Computed values

formula, space group, method, remark, ΔHf [eV per atom]
Ga₂InP₂As, I-4m2, BEEF-vdW, -, -0.3
CuLiBa₂, P4/mmm, r²SCAN, -, 0.1
NbCuF₆, Fm-3m, LDA, -, -2.8
CuGa3P2Te2, P-4m2, HSE, -, -0.4
NaSi, P3m1, vdW-DF, -, 0.0
AuYTe2, R3m, LDA, -, -0.7
In₃AgLa₂, Cm, r²SCAN+SOC, -, -0.6
Hg₂PbSeTe₂, P3m1, HSE, doubtful: it includes the strain energy of another functional's geometry, -0.2
PtV₅, Cmmm, HSE, doubtful: it includes the strain energy of another functional's geometry, -0.3
Hg₄SeSPo₂, I-4, HSE, -, -0.2
InAg₂BO₄, I-4, WC, -, -1.2
Ga₂AgHf, P4/mmm, OFR2, -, -0.3
Fr₃HBrCl, C2/m, HSE, -, -1.3
Ca₂SrBaGe₂, Pmn2₁, optB88-vdW, doubtful: it includes the strain energy of another functional's geometry, -0.7
Nb2O2IBr3, P1, rVV10, -, -1.8
Al₂InP₂Sb, I-4m2, GGA-PBEsol, -, -0.3